DFT results

- PdNi5 (10-10) surface (P-3m1, no. 164), slab thickness = 8.8 Å: HSE06 (remark: doubtful: the cells may be in different spin or electronic states, so their differences needn't come from the stated change) E_vac − EF 4.37 eV
- ScInO (R-3m), (10-11) surface, 11.8 Å film: HSE06 E_vac − EF 3.40 eV